Simulation summary

crystal; system; theory; remark; result
atomic iodine on the Ni-terminated (100) surface of δ-Ni2Si (lattice axes b < a < c), precovered with 2.9 PF3 per nm²; 1.05 nm² cell; rev-vdW-DF2; this method missed its lab check on clean surfaces; "surface binding energy of the adsorbate, Eb (negative if bound) -2.90 eV; adsorption energy penalty vs. the clean surface (positive = weaker binding) 0.21 eV"
MoBr4 adsorbed on Mo(110) precovered with 10.7 O per nm²; 1.12 nm² cell; RPBE//rev-vdW-DF2; "the same calculation in rev-vdW-DF2 missed its lab check on clean surfaces; a bond is so stretched that an adsorbate may be little more than its pieces; the layer rearranges into a higher form than its reference, and a lower one may exist; it may split as it lands; the layer has a lower arrangement that the search missed"; surface binding energy of the adsorbate, Eb (negative if bound) -0.48 eV
SiMe3(NMe2) adsorbed on GaN(0001), with three F for every four top Ga atoms; coverage 0.95 per nm², intact; r2SCAN+rVV10; "not checked against measurements; the slab has an unscreened polarization field; a bond of the surface opens"; adsorption energy, negative when adsorption is favourable -2.07 eV
BCl3 adsorbed on Br-terminated Si(100)-(2×1) with one Br per dimer atom; coverage 0.85 per nm², intact; r2SCAN+rVV10; not checked against measurements; adsorption energy, negative when adsorption is favourable -0.28 eV
SiH2(NHtBu)2 adsorbed on bare rutile TiO2(110); coverage 0.65 per nm², intact; ωB97M-V//r2SCAN+rVV10; "not checked against measurements; depends on the slab's thickness; at best metastable, as a reacted form is lower in r2SCAN+rVV10"; adsorption energy, negative when adsorption is favourable -2.19 eV
SiHCl3 adsorbed on the Si-terminated TaSi2(10-12) surface pre-covered by 15.7 F nm⁻²; 1.53 nm² cell; rev-vdW-DF2; "this method missed its lab check on clean surfaces; the surface itself rearranges; the layer rearranges into a lower form than its reference; the layer has a lower arrangement that the search missed; the search may have missed a lower arrangement of the layer; may include a further rebuilding of the surface"; surface binding energy of the adsorbate, Eb (negative if bound) -0.38 eV
Al(C2H5)2F adsorbed on Al-terminated Ni2Al3(10-11); -; r2SCAN+rVV10//rev-vdW-DF2; the same calculation in rev-vdW-DF2 missed its lab check; "surface binding energy of the adsorbate, Eb (negative if bound) -2.05 eV; ΔE_form (ref. Al(s), CH4(g), HF(g), H2(g)) -0.23 eV"
C2H4 adsorbed on bare bixbyite Y2O3(111); coverage 0.52 per nm², intact; HSE06-D3//r2SCAN+rVV10; -; adsorption energy, negative when adsorption is favourable -0.64 eV
HI(ads) on Rh(111) at a preadsorbed hfac coverage of 1.3 nm⁻²; 1.57 nm² cell, hfac: hexafluoroacetylacetonate; optB88-vdW//rev-vdW-DF2; the same calculation in rev-vdW-DF2 missed its lab check on clean surfaces; surface binding energy of the adsorbate, Eb (negative if bound) -1.04 eV
WF6 adsorbed on AlN(0001) with 3/4 ML F (three F per four top Al atoms); coverage 1.00 per nm², intact; rev-vdW-DF2//r2SCAN+rVV10; "not checked against measurements; the slab has an unscreened polarization field; a bond of the surface opens"; adsorption energy, negative when adsorption is favourable -1.64 eV
clean Si0.5Ge0.5(100)-p(2×2) with buckled dimers and adsorbed Si2Cl6; coverage 0.82 per nm², intact; RPBE-D3//r2SCAN+rVV10; "the same calculation in r2SCAN+rVV10 missed its lab check; one random arrangement of the alloy; at best metastable, as a reacted form is lower in r2SCAN+rVV10"; adsorption energy, negative when adsorption is favourable -0.45 eV
(CH3)2NNH2 on ruthenium(0001) with a chd precoverage of 1.9 per nm²; 1.59 nm² cell, chd: 1,3-cyclohexadiene; r2SCAN+rVV10//rev-vdW-DF2; the same calculation in rev-vdW-DF2 missed its lab check on clean surfaces; surface binding energy of the adsorbate, Eb (negative if bound) -1.37 eV
CH3OH on the (211) surface of iridium precovered with 9.1 CO species per nm²; 1.09 nm² cell; optB88-vdW//rev-vdW-DF2; the same calculation in rev-vdW-DF2 missed its lab check on clean surfaces; "surface binding energy of the adsorbate, Eb (negative if bound) -0.68 eV; adsorption energy penalty vs. the clean surface (positive = weaker binding) 0.25 eV"
AlCl3 adsorbed on Al-terminated Al3Ti(110) precovered with 17.1 Al per nm²; 1.4 nm² cell; rev-vdW-DF2; "this method missed its lab check on clean surfaces; the surface itself rearranges"; "surface binding energy of the adsorbate, Eb (negative if bound) -1.25 eV; adsorption energy penalty vs. the clean surface (positive = weaker binding) 0.82 eV"
TiF4 adsorbed on Al-terminated γ-TiAl(110) precovered with 8.8 H per nm²; 1.37 nm² cell; rev-vdW-DF2; this method missed its lab check on clean surfaces; "surface binding energy of the adsorbate, Eb (negative if bound) -2.52 eV; adsorption energy penalty vs. the clean surface (positive = weaker binding) -0.01 eV"
ZrCl4 on clean sphalerite-structure ZnS(110); coverage 0.82 per nm², intact; ωB97M-V//r2SCAN+rVV10; the same calculation in r2SCAN+rVV10 missed its lab check; adsorption energy, negative when adsorption is favourable -1.42 eV
Si2Cl6 adsorbed on Si-terminated tetragonal MoSi2(112) precovered with 3.0 (Cp) per nm²; 1.65 nm² cell; rev-vdW-DF2; "this method missed its lab check on clean surfaces; the search may have missed a lower arrangement of the layer"; surface binding energy of the adsorbate, Eb (negative if bound) -0.61 eV
Al(CH3)3 on Al/Sc-terminated Al3Sc(111) with 2.5 Me-amd nm⁻² preadsorbed; 2.03 nm² cell, Me-amd: N,N'-dimethylacetamidinate; r2SCAN+rVV10//rev-vdW-DF2; "the same calculation in rev-vdW-DF2 missed its lab check on clean surfaces; the layer rearranges into a higher form than its reference, and a lower one may exist"; surface binding energy of the adsorbate, Eb (negative if bound) -1.08 eV
PtCl2(CO)2/PtSi(011) (b < a < c setting, Si-terminated) with 5.7 I/nm² preadsorbed; 1.58 nm² cell; r2SCAN+rVV10//rev-vdW-DF2; "the same calculation in rev-vdW-DF2 missed its lab check on clean surfaces; the surface itself rearranges; it may split as it lands"; surface binding energy of the adsorbate, Eb (negative if bound) -0.65 eV
octafluorocyclobutane adsorbed on aminated monoclinic HfO2(001), with 3.8 bridging NH2 and 3.8 bridging OH per nm²; coverage 0.95 per nm², intact; RPBE-D3//r2SCAN+rVV10; "not checked against measurements; the surface is metastable, as it has a lower form"; adsorption energy, negative when adsorption is favourable -0.24 eV
SiMe4 adsorbed on bare bixbyite In2O3(111); coverage 0.56 per nm², intact; ωB97M-V//r2SCAN+rVV10; not checked against measurements; adsorption energy, negative when adsorption is favourable -0.75 eV
NF3 adsorbate on a clean Cu2O(111) substrate; coverage 0.81 per nm², intact; RPBE-D3//r2SCAN+rVV10; "not checked against measurements; at best metastable, as a reacted form is lower in r2SCAN+rVV10"; adsorption energy, negative when adsorption is favourable -0.32 eV
Me2NH/Re(0001) (clean surface); coverage 0.95 per nm², intact; vdW-DF2; the same calculation in r2SCAN+rVV10 missed its lab check; adsorption energy, negative when adsorption is favourable -0.97 eV
H2* on Al/Co-terminated CoAl(110) precovered with 3.3 I*/nm²; 0.91 nm² cell; RPBE//rev-vdW-DF2; "the same calculation in rev-vdW-DF2 missed its lab check on clean surfaces; an adsorbed state may be short-lived; only a state on top of the layer, and a chemisorbed one may have been missed; it may split as it lands"; surface binding energy of the adsorbate, Eb (negative if bound) 0.01 eV
WF6 adsorbate on a clean TiC(100) substrate; coverage 0.82 per nm², intact; rev-vdW-DF2; "the same calculation in r2SCAN+rVV10 missed its lab check; at best metastable, as a reacted form is lower in r2SCAN+rVV10"; adsorption energy, negative when adsorption is favourable -1.84 eV
B2H6 adsorbed on a free monolayer of h-BN; coverage 0.74 per nm², intact; ωB97M-V//r2SCAN+rVV10; not checked against measurements; adsorption energy, negative when adsorption is favourable -0.26 eV
EtSH adsorbed on InP(100)-(2×2), ending in P dimers with one H each; coverage 0.72 per nm², intact; ωB97M-V//r2SCAN+rVV10; not checked against measurements; adsorption energy, negative when adsorption is favourable -0.61 eV
Hf(NEtMe)4 adsorbed on bare Pd(111); coverage 0.61 per nm², intact; vdW-DF2; the same calculation in r2SCAN+rVV10 missed its lab check; adsorption energy, negative when adsorption is favourable -1.81 eV
atomic I adsorbed on Al-terminated θ-CuAl2(001) precovered with 6.8 CH3 per nm²; 1.46 nm² cell; optB88-vdW//rev-vdW-DF2; "the same calculation in rev-vdW-DF2 missed its lab check on clean surfaces; the surface itself rearranges; the layer rearranges into a higher form than its reference, and a lower one may exist"; "surface binding energy of the adsorbate, Eb (negative if bound) -2.35 eV; adsorption energy penalty vs. the clean surface (positive = weaker binding) 0.47 eV"
SiH3CH3 adsorbed on Si-terminated CoSi2(111) precovered with 2.7 Me-amd per nm²; 1.49 nm² cell, Me-amd: N,N'-dimethylacetamidinate; rev-vdW-DF2; "this method missed its lab check on clean surfaces; the layer rearranges into a lower form than its reference; the layer has a lower arrangement that the search missed"; surface binding energy of the adsorbate, Eb (negative if bound) -0.46 eV
Pt(MeCp)Me3 adsorbed on fluorinated rutile SnO2(110), with 4.7 terminal F and 4.7 bridging F per nm²; coverage 0.78 per nm², intact; r2SCAN+rVV10; "not checked against measurements; the gap nearly closes, so it's sensitive to the cell and method; depends on the slab's thickness"; adsorption energy, negative when adsorption is favourable -1.23 eV
Si2H6* on Si-terminated Mo3Si(110) precovered by PF3* at 3.7 nm⁻²; 1.35 nm² cell; rev-vdW-DF2; "this method missed its lab check on clean surfaces; the layer rearranges into a higher form than its reference, and a lower one may exist"; surface binding energy of the adsorbate, Eb (negative if bound) -0.93 eV